formula & symmetry & case & functional & remark & result \\
\hline
amorphous 2:1:2 indium-gallium-zinc oxide & - & O atom (neighbours Ga at 1.84 Å (which has 5 O), Zn at 1.91 Å (4 O), In at 2.13 Å (5 O); 2.62 Å from the defect) at interstitial H (charge -1; as H on metal; nearest metals Zn at 1.8 Å, In at 1.9 Å, Zn at 2.4 Å, In at 3.3 Å and Zn at 3.4 Å) & r2SCAN & such values missed their lab check; a learned potential made the glass; usually not the lowest form at this charge & quadrupole coupling C_Q of ¹⁷O 4.08 MHz; field-gradient asymmetry η 0.77 \\
cyclo[C(CCH$_{3}$)CHCH(O)CHCH](ads) + O(ads) → cyclo[C(CCH$_{2}$)CHCH(O)CHCH](ads) + OH(ads) on Ru(10-11) & - & - & RPBE//rev-vdW-DF2 & not checked against measurements & reaction energy (each species adsorbed separately) 0.47 eV \\
the midpoint of the slip by 1/6[11-2] on (111) in a random fcc Ag0.25Au0.75 alloy & - & without segregation & PBEsol on r2SCAN geometries & not checked against measurements & generalized stacking fault energy 104 mJ/m² \\
TiAl & P4/mmm & aluminum atoms randomly occupying titanium lattice sites, concentration 6% on the titanium sublattice, 2.9 per 100 sites overall & PBEsol & - & density of states at the Fermi level 0.79 states/(eV atom) \\